Calculated properties

Within r2SCAN+rVV10//rev-vdW-DF2, the reaction CN* → C* + N* on Si-terminated CoSi2(111) precovered with 16.1 Si per nm² (1.12 nm² cell) (remark: the same calculation in rev-vdW-DF2 missed its lab check on clean surfaces' barriers; the saddle has no imaginary mode on a rigid slab; the surface itself rearranges) is found to have an activation energy (E_a) relative to the adsorbed reactant state of 1.99 eV and a ΔE_TS relative to the clean surface (gas-phase reference for both) of -0.39 eV.
Within ωB97M-V//ωB97X-D3(BJ), the gas-phase dissociative electron attachment e⁻ + Zn(OEt)2 → Zn(OEt) + OEt⁻ (remark: not checked against measurements) is found to have a thermochemical threshold at 0 K of 1.97 eV.
Within LAK on r2SCAN geometries, an In atom (neighbours O at 2.14, 2.15, 2.23, 2.27, 2.28 and 2.29 Å; nearest metal In at 3.16 Å; 4.65 Å from the defect) at interstitial H (charge 0; as H on metal; nearest metals In at 2.4 Å, Zn at 2.7 Å, Zn at 2.8 Å, Zn at 3.0 Å and In at 3.1 Å) in amorphous mixed oxide of indium, gallium and zinc in the atomic proportions 3:1:2 (remark: a learned potential made the glass; the structure isn't a minimum in HSE06; the isotropic part lacks core polarization; this form is never the stable one in HSE06) is found to have an isotropic hyperfine parameter a for In-115 of 19.9 MHz, a smallest-magnitude eigenvalue of the In-115 hyperfine matrix of 16.1 MHz, a ¹¹⁵In HFCC (intermediate-magnitude principal component) of 16.2 MHz and a principal value of A(¹¹⁵In) with the largest magnitude of 27.6 MHz.
Within r2SCAN+rVV10, anatase TiO2 with 1 Hf for Ti in 8 formula units ((001) film at 0% biaxial strain, space group P-42m) (remark: not checked against measurements) is found to have an O character of the VBM of 0.97 and a titanium character of the conduction-band-edge states of 0.97.
Within r2SCAN+rVV10, HfI₄ on an amorphous SiO₂ surface with an Si-CH₃ density of 4.1 nm⁻² (coverage 0.69 per nm², intact) (remark: not checked against measurements; one small patch, and a learned potential made the glass; at best metastable, as a reacted form is lower in r2SCAN+rVV10) is found to have an adsorption energy (negative if bound) of -0.82 eV.
Within RPBE ΔSCF on r2SCAN+rVV10 geometries, a C atom (bonded to 3 H and Si; one of 3 alike) of gaseous (diethylamino)trimethylsilane (SiMe3(NEt2)) (isolated molecule) is found to have a C 1s BE (vs. E_vac, one-point calibration to experiment) of 289.53 eV and a C 1s core-level shift with respect to C bound to 4 H atoms in gaseous CH₄ of -1.31 eV.
Within DFT (PBEsol), a homoepitaxial Cu adatom at a close-packed step of Cu(100), Ta solute atoms sitting in every other site of the step edge (remark: the same calculation in r2SCAN+rVV10 missed its lab check on metal adatoms; the added element's arrangement is assumed) is found to have an adatom adsorption energy at the lower step edge, referenced to the isolated atom (negative if bound) of -3.908 eV.
Within PW6B95-D3(BJ)//ωB97X-D3(BJ), the homogeneous gas reaction WBr₅ + SiH₂ → W(SiH₂Br)Br₄ (bond insertion) (remark: the same calculation in ωB97M-V missed its lab check on transition metals' reaction enthalpies; strong spin-orbit coupling is left out; the bond is only partly broken in the product) is found to have a molar reaction enthalpy Δ_rH at T = 298 K of -269.3 kJ mol⁻¹.